Calculated properties

TaNbS2Te2 in P-6m2, no. 187 | LDA | electronic DOS in a window of about ±0.2 eV centered on the Fermi energy 0.859 states/eV per atom